Relaxed structures from a DFT study of a Ga vacancy near the interface of Si3N4 on the polar faces of Al0.25Ga0.75N

They can include metastable forms and reference structures, such as a clean host or a free molecule. Learned potentials proposed many of the starting structures, and made any amorphous part.

A periodic cell (Al40Ga109H42N292Si100, charge +3), relaxed in HSE06:
583
Lattice="11.0371 11.4701 0 -11.9201 11.4701 0 -0.3003 -0.2072 23.7841" pbc="T T T"
H -4.194 10.316 0.02
H 7.301 10.302 0.03
N 0.04 6.631 0.535
N -1.722 12.673 0.47
N 9.757 12.67 0.476
N -0.405 18.102 0.532
N -2.304 4.408 0.677
N -2.748 15.88 0.678
N 0.751 3.523 0.837
N 2.124 8.898 0.846
N -0.916 9.68 0.823
N -7.172 11.077 0.771
N 4.306 11.075 0.767
N 6.551 13.45 0.804
N -4.93 13.45 0.808
N -8.088 14.186 0.834
N 3.392 14.183 0.829
N 0.311 14.992 0.83
N -5.829 16.498 0.771
N 5.649 16.495 0.761
N 1.683 20.371 0.844
N -1.359 21.148 0.842
N -3.173 7.371 0.917
N -6.233 8.041 0.909
N 5.246 8.041 0.928
N -3.614 18.84 0.936
N 3.099 5.804 0.982
N -4.009 10.421 1.005
N 7.471 10.416 1.018
N -10.284 11.885 0.976
N 1.196 11.884 0.958
N 2.662 17.272 0.959
Ga -3.175 13.962 1.233
Ga 8.302 13.971 1.234
Ga -1.339 7.858 1.327
Al -2.228 10.967 1.31
Al 9.251 10.972 1.317
Al -0.036 13.147 1.347
Ga -1.779 19.323 1.337
Al 0.404 1.682 1.351
Ga -0.527 4.874 1.391
Ga -3.644 5.573 1.436
Ga 1.784 7.051 1.373
Al 0.837 10.187 1.417
Ga -5.382 11.742 1.42
Ga 6.092 11.745 1.413
Ga -8.551 12.363 1.429
Ga 2.922 12.364 1.428
Ga -6.235 14.659 1.394
Ga 5.245 14.662 1.39
Ga 2.139 15.561 1.448
Ga -0.966 16.336 1.381
Ga -4.087 17.037 1.445
Al 4.326 17.738 1.445
Ga 1.352 18.518 1.355
Al 0.399 21.656 1.423
Ga 2.576 4.09 1.458
Al 4.763 6.267 1.456
Ga -4.489 8.63 1.539
Ga -7.572 9.328 1.487
Ga 3.897 9.331 1.493
Ga 6.986 8.628 1.553
N -2.252 10.933 3.232
N 9.226 10.935 3.249
N 0.355 1.757 3.272
N -0.515 4.844 3.307
N -1.377 7.838 3.29
N 0.86 10.072 3.328
N -0.086 13.221 3.267
N -3.13 13.978 3.251
N 8.348 13.985 3.251
N -0.957 16.306 3.299
N -1.824 19.304 3.321
N 0.416 21.54 3.34
N 2.573 4.048 3.41
N -3.652 5.545 3.362
N -6.65 6.327 3.368
N 4.825 6.325 3.384
N 1.73 7.11 3.376
N -4.529 8.611 3.449
N -7.578 9.318 3.414
N 3.895 9.32 3.424
N -5.395 11.67 3.372
N 6.08 11.674 3.37
N -8.424 12.421 3.382
N 3.052 12.422 3.38
N -6.263 14.785 3.36
N 5.219 14.79 3.354
N 2.134 15.519 3.398
N -4.097 17.01 3.384
N 1.296 18.577 3.358
N 6.947 8.607 3.476
Ga -1.382 1.253 3.928
Ga -2.278 4.288 3.943
Al 3.034 5.824 3.909
Ga -0.934 9.642 3.922
Ga 7.444 10.442 3.948
Ga -10.232 11.923 3.891
Ga 1.244 11.912 3.903
Ga -1.821 12.703 3.932
Ga -4.924 13.475 3.917
Ga 6.554 13.486 3.916
Ga -2.711 15.739 3.933
Al 2.607 17.291 3.903
Ga -1.374 21.118 3.918
Ga 0.799 3.522 3.96
Ga -0.038 6.606 3.987
Ga -3.148 7.339 3.969
Al -6.259 8.074 4.006
Al 5.201 8.074 4.009
Al 2.133 8.851 3.993
Ga -4.025 10.429 3.962
Ga -7.133 11.137 4.029
Ga 4.338 11.143 4.03
Ga -8.021 14.218 3.985
Ga 3.462 14.222 3.98
Ga 0.367 14.979 3.952
Al -5.844 16.514 3.968
Al 5.649 16.524 3.965
Ga -0.457 18.056 3.961
Ga -3.6 18.799 3.974
Al 1.708 20.313 3.977
N 2.564 17.303 5.836
N -1.382 1.231 5.891
N 0.771 3.534 5.923
N -2.227 4.296 5.898
N 2.996 5.835 5.85
N -0.033 6.55 5.941
N -3.142 7.355 5.908
N -6.284 8.124 5.888
N 5.179 8.123 5.904
N -9.305 8.839 5.884
N 2.16 8.846 5.901
N -0.944 9.643 5.877
N -4.057 10.45 5.918
N 7.409 10.459 5.921
N -10.227 11.932 5.881
N 1.253 11.924 5.885
N -1.821 12.687 5.891
N -4.935 13.42 5.901
N 6.546 13.426 5.901
N -8.034 14.209 5.936
N 3.454 14.215 5.926
N 0.337 15.001 5.91
N -2.666 15.751 5.897
N -5.832 16.495 5.867
N 5.669 16.509 5.853
N -0.454 17.999 5.918
N -1.387 21.112 5.913
N -7.114 11.122 5.987
N 4.366 11.125 5.99
N -3.605 18.811 5.972
Ga -4.065 16.954 6.443
Ga -1.769 19.289 6.427
Ga -2.722 2.507 6.505
Ga 2.562 4.043 6.515
Al -0.498 4.797 6.518
Ga -3.605 5.557 6.488
Ga -6.7 6.314 6.504
Ga 4.756 6.309 6.512
Al 1.714 7.088 6.482
Ga -1.367 7.867 6.525
Ga -4.499 8.637 6.494
Ga 6.934 8.671 6.454
Al -7.574 9.354 6.518
Al 3.876 9.368 6.521
Ga -10.6 10.147 6.48
Ga 0.824 10.144 6.537
Ga -2.269 10.904 6.533
Ga 9.186 10.943 6.488
Al -5.373 11.671 6.525
Al 6.09 11.696 6.527
Ga -0.053 13.197 6.547
Ga -3.159 13.94 6.504
Ga -6.264 14.699 6.528
Ga 5.223 14.732 6.521
Ga 2.13 15.516 6.512
Al -0.927 16.245 6.514
Al 1.299 18.549 6.479
Ga 0.387 1.735 6.554
Ga -8.468 12.423 6.562
Ga 3.004 12.435 6.555
N -0.485 4.778 8.418
N -3.648 5.548 8.426
N 1.725 7.087 8.378
N -4.531 8.622 8.441
N -7.562 9.321 8.414
N 3.923 9.325 8.42
N -5.388 11.679 8.436
N 6.098 11.68 8.444
N -0.935 16.239 8.405
N -4.106 16.992 8.449
N 1.29 18.566 8.362
N -1.825 19.307 8.44
N 0.413 1.679 8.537
N -2.718 2.491 8.455
N 2.606 3.997 8.484
N -6.648 6.312 8.464
N 4.825 6.312 8.489
N -1.371 7.903 8.469
N 6.945 8.628 8.485
N -10.633 10.165 8.505
N 0.844 10.186 8.515
N -2.269 10.905 8.489
N 9.2 10.909 8.491
N -8.518 12.446 8.534
N 2.982 12.467 8.525
N -0.023 13.161 8.522
N -3.168 13.959 8.455
N -6.3 14.737 8.497
N 5.189 14.754 8.485
N 2.166 15.475 8.477
Ga -3.624 18.799 8.577
Ga -1.37 21.102 8.742
Ga -2.28 4.313 9.023
Al -5.369 5.036 9.043
Ga -0.045 6.594 9.019
Ga -3.164 7.355 9.008
Al -6.25 8.081 9.02
Al 5.198 8.084 9.027
Ga -2.698 15.747 9.012
Al -5.846 16.479 9.035
Ga -1.389 1.245 9.118
Ga 0.837 3.507 9.13
Ga 3.002 5.803 9.086
Ga -9.313 8.831 9.122
Ga 2.136 8.85 9.097
Ga -4.052 10.399 9.078
Ga 7.423 10.43 9.089
Ga -7.168 11.12 9.063
Ga 4.3 11.136 9.059
Ga -1.824 12.687 9.095
Ga -4.942 13.45 9.089
Ga 6.536 13.485 9.078
Al -8.042 14.205 9.095
Al 3.454 14.229 9.095
Ga 0.407 14.971 9.135
Ga 2.589 17.279 9.086
Ga -0.437 18.024 9.08
Ga -0.922 9.683 9.18
Al -10.22 11.9 9.186
Al 1.275 11.916 9.163
N -2.279 4.323 10.947
N -5.336 5.006 10.938
N -0.018 6.63 10.944
N -3.13 7.382 10.917
N -6.253 8.085 10.908
N 5.203 8.097 10.929
N -2.722 15.769 10.947
N -5.837 16.451 10.943
N -0.377 18.047 10.926
N 2.96 5.836 11.04
N -4.046 10.41 11.044
N -7.214 11.041 11.006
N 4.27 11.044 11.011
N -1.841 12.745 11.041
N -8.052 14.208 10.999
N 3.462 14.233 10.996
N 2.564 17.311 11.028
N -1.421 1.306 11.061
N 0.816 3.48 11.132
N -9.294 8.814 11.093
N 2.156 8.797 11.069
N 7.461 10.458 11.065
N -10.284 11.85 11.112
N 1.252 11.91 11.093
N -4.878 13.449 11.072
N 6.596 13.477 11.052
N 0.377 14.94 11.132
N -0.922 9.746 11.203
Ga -0.512 4.861 11.531
Ga -0.909 16.377 11.502
Al -2.7 2.614 11.58
Ga -3.612 5.63 11.584
Ga -6.677 6.276 11.557
Ga 4.748 6.265 11.579
Ga -1.38 7.891 11.6
Ga -4.485 8.592 11.562
Al -7.529 9.253 11.601
Al 3.861 9.282 11.605
Ga -5.454 11.617 11.601
Ga 5.985 11.727 11.598
Al -0.081 13.166 11.649
Al -3.108 13.999 11.576
Ga -6.306 14.613 11.645
Ga 5.217 14.728 11.627
Al 1.231 18.527 11.638
Al 0.35 1.698 11.664
Al 1.652 7.066 11.678
Ga 6.73 8.887 11.716
Ga -2.343 11.009 11.748
Ga -8.47 12.398 11.706
Ga 3.023 12.453 11.704
Ga -4.166 16.717 11.697
Ga 2.585 4.046 11.791
Ga 2.161 15.539 11.769
Ga 0.923 10.114 11.87
Ga 9.068 11.169 11.929
Ga -10.431 10.084 12.041
N -1.411 21.255 12.12
N -2.187 20.416 12.69
H 0.211 1.49 13.238
H -0.221 12.955 13.226
H -8.279 12.559 13.281
H 3.312 12.607 13.292
N -2.554 2.967 13.386
N 6.935 8.205 13.403
N -5.822 11.493 13.435
N 5.666 11.524 13.429
N -2.952 14.446 13.374
N -1.088 16.743 13.446
N -3.753 17.267 13.432
N -1.925 19.378 13.421
N -0.682 5.198 13.457
N -3.397 5.786 13.497
N -6.453 6.117 13.455
N 5.031 6.056 13.456
N 1.387 7.15 13.547
N -1.478 7.818 13.492
N -4.481 8.295 13.451
N 1.033 18.663 13.537
N -7.374 8.702 13.56
N 4.044 8.668 13.55
N 2.509 15.769 13.646
N 2.937 4.271 13.661
N -6.361 14.587 13.729
N 5.119 14.628 13.718
N 1.57 9.834 13.811
N -2.89 11.49 13.8
H -0.022 4.532 13.887
Si -2.328 4.584 13.935
H -7.153 9.639 13.935
N -9.808 9.848 13.898
N 8.553 11.541 13.87
H -5.39 14.832 13.949
H 6.089 14.873 13.94
Si -2.68 16.049 13.934
H -0.416 16.081 13.891
Si -3.072 7.426 14.012
Si -5.961 7.62 14.049
H 4.254 9.588 13.967
Si -3.58 18.883 13.995
Si -0.219 6.838 14.121
Si 5.427 7.568 14.063
Si -0.528 18.335 14.081
Si -7.389 16.085 14.233
Si 4.107 16.144 14.211
H 0.441 2.651 14.314
Si 2.355 8.343 14.325
H 0.009 14.137 14.283
Si 2.027 19.831 14.347
H -2.146 11 14.351
H 9.304 11.059 14.417
Si -4.508 11.194 14.49
Si 6.933 11.275 14.539
Si -6.296 12.809 14.482
Si 5.112 12.855 14.453
Si -3.064 13.205 14.563
Si 8.367 13.271 14.617
N 0.548 3.391 15.016
N 0.108 14.895 14.969
Si 2.165 3.906 15.138
Si 0.894 10.615 15.107
N -4.641 12.875 15.14
Si 1.738 15.388 15.111
Si -10.539 10.62 15.159
N 6.778 12.918 15.178
N -10.382 12.293 15.394
N 1.076 12.289 15.371
N -0.809 10.659 15.528
N -1.22 22.123 15.529
N -2.281 4.312 15.599
N -2.698 15.822 15.588
N 5.687 7.664 15.748
N -3.003 7.869 15.715
N -8.54 14.227 15.71
N 2.927 14.219 15.692
N -3.457 19.358 15.661
N -1.383 1.85 15.782
N -5.771 7.664 15.76
N -4.877 10.194 15.795
N 6.57 10.194 15.772
N 4.198 11.944 15.764
N -7.248 11.955 15.783
N -1.809 13.328 15.758
N -0.831 18.314 15.81
N -0.386 6.79 15.869
N -7.214 16.313 15.95
N 4.247 16.318 15.942
Si -0.861 3.47 16.041
N -8.644 8.047 16.027
N 2.805 8.05 16.003
Si -1.286 14.941 16.02
Si -0.093 0.821 16.139
Si -0.541 12.282 16.139
Si 2.568 12.663 16.145
H -2.475 5.085 16.221
Si -8.883 12.669 16.158
H -2.839 16.603 16.215
N 1.498 16.747 16.23
N 1.944 5.258 16.255
Si -4.429 8.602 16.3
Si 7.023 8.617 16.29
N 1.282 10.03 16.739
Si -2.113 19.084 16.732
Si -1.669 7.586 16.756
Si -7.078 7.937 16.767
Si 4.364 7.936 16.756
N -10.179 10.032 16.783
Si -6.193 10.877 16.794
Si 5.248 10.881 16.785
Si 4.079 14.829 16.841
H -5.491 13.548 16.943
H 5.958 13.545 16.927
Si -7.381 14.826 16.858
Si 0.489 5.758 17.015
Si 0.05 17.246 16.988
Si 3.435 5.401 17.061
Si -0.37 10.204 17.149
Si 2.989 16.884 17.052
Si -0.797 21.686 17.165
N -7.22 9.586 17.388
N 4.236 9.58 17.374
N -0.409 4.225 17.475
Si -8.948 9.167 17.469
Si 2.498 9.169 17.452
N -0.847 15.712 17.45
N -6.225 13.844 17.589
N 5.226 13.837 17.578
H -4.664 6.06 17.699
H -5.107 17.528 17.676
N -1.176 8.92 17.792
N -9.32 12.843 17.797
N 2.132 12.845 17.783
N -1.637 20.404 17.773
N -0.145 0.329 17.858
N -2.074 6.435 17.946
N 4.056 6.709 17.95
N -0.589 11.791 17.855
N -2.52 17.916 17.902
N -4.392 8.78 18.012
N 7.087 8.781 17.993
N -5.07 11.606 18.04
N 6.388 11.6 18.023
N 3.032 15.491 18.048
N 3.618 18.179 17.958
N 3.497 4.018 18.066
H -9.864 12.1 18.206
H 1.578 12.108 18.192
N 0.605 6.755 18.442
N 0.157 18.247 18.411
H -3.187 13.632 18.566
H 8.281 13.633 18.582
Si -3.988 17.474 18.633
Si -3.546 6.002 18.656
Si -4.107 10.372 18.74
Si 7.362 10.379 18.728
Si -9.241 14.213 18.81
Si 2.226 14.215 18.797
Si -1.417 3.903 18.916
Si -1.852 15.374 18.902
N -1.826 2.222 18.981
Si -6.014 12.762 19.023
Si 5.446 12.765 19.01
N -2.256 13.695 18.964
N -3.122 4.438 19.203
Si -0.909 6.523 19.234
N -9.358 8.848 19.192
N 2.106 8.854 19.182
N -3.558 15.917 19.19
Si -1.353 18 19.205
Si -1.115 0.698 19.279
N 8.973 10.687 19.344
Si -1.554 12.164 19.277
N -2.499 10.683 19.354
Si -1.37 9.306 19.493
Si -1.822 20.78 19.485
Si -4.974 8.133 19.576
Si 6.499 8.134 19.564
Si 4.273 6.285 19.677
Si 3.834 17.756 19.678
N 1.307 3.039 19.833
Si 1.602 7.274 19.792
N -6.936 11.414 19.815
N 4.534 11.41 19.805
N 0.857 14.512 19.826
Si 1.159 18.744 19.782
N -0.542 4.989 19.938
N -0.981 16.471 19.914
N -8.093 13.771 19.982
N 3.382 13.769 19.963
N -6.495 16.386 20.03
N 4.979 16.382 20.027
N 2.566 5.871 20.127
N -3.98 6.867 20.105
N -6.582 7.933 20.123
N 4.894 7.935 20.113
N 2.113 17.338 20.116
N -4.421 18.339 20.081
N -2.033 19.251 20.15
N -1.582 7.783 20.173
N -4.837 9.761 20.174
N 6.64 9.761 20.162
N -5.511 13.969 20.229
N 5.957 13.961 20.222
Si -4.374 4.062 20.296
Si -4.812 15.545 20.292
N -0.025 9.898 20.441
Si -9.757 10.07 20.427
Si 1.717 10.073 20.424
N -9.779 11.796 20.358
N 1.696 11.799 20.353
N -0.469 21.368 20.42
Si 1.129 4.667 20.475
Si 0.688 16.14 20.466
Si 4.779 9.748 20.649
Si 3.328 12.209 20.649
Si -7.017 14.845 20.621
Si 4.454 14.843 20.611
Si -6.691 9.746 20.657
Si -8.145 12.208 20.659
Si 1.131 1.605 20.909
Si 0.686 13.077 20.905
H -0.825 22.183 20.936
N -0.487 0.937 20.998
H -0.384 10.708 20.959
N -0.931 12.414 20.996
Si -2.786 7.38 21.324
Si -3.231 18.847 21.312
H -0.3 19.699 21.338
N 0.696 7.367 21.401
H 0.15 8.226 21.352
N 0.245 18.84 21.388
N -8.337 9.897 21.52
N 3.139 9.894 21.515
Si -4.214 10.096 21.772
Si 7.26 10.095 21.765
N -4.132 4.326 22.034
N 7.934 11.746 22.019
N -3.546 11.752 22.016
N -4.574 15.809 22.032
N 0.777 4.832 22.187
N -1.933 6.032 22.214
N -3.277 8.747 22.181
N 8.196 8.741 22.171
N 5.531 10.152 22.249
N 0.326 16.305 22.177
N -2.378 17.505 22.207
N -5.945 10.153 22.258
H -4.355 12.303 22.321
H 7.126 12.299 22.322
N -7.851 12.416 22.336
N 3.625 12.414 22.326
N -7.41 15.12 22.274
N 4.064 15.116 22.265
Si -1.667 1.256 22.375
N 1.667 2.297 22.4
N -1.369 3.034 22.384
H -6.018 6.142 22.393
H 5.459 6.148 22.404
Si -2.111 12.729 22.373
N 1.226 13.773 22.392
N -1.815 14.51 22.38
Si -0.168 6.241 22.494
Si -0.615 17.714 22.485
Si -2.521 4.407 22.686
Si -2.964 15.88 22.686
Si -7.424 10.833 22.805
Si 4.05 10.831 22.799
Si -6.157 16.227 22.796
Si 5.32 16.222 22.79
Si 0.368 3.351 22.896
Si -8.499 13.887 22.896
Si 2.98 13.885 22.892
Si -0.074 14.823 22.89
H 1.892 8.678 23.61
H -1.265 9.455 23.585
H 1.451 20.162 23.608
H -1.707 20.92 23.603
H -3.527 7.328 23.691
H -6.501 7.886 23.674
H 4.981 7.885 23.693
H -3.967 18.794 23.709
